{"formula": "TbPoF", "sg": "P213", "case": "(211) surface", "xc": "r2SCAN", "remark": "may be polar", "surface energy [J/m²]": 0.62}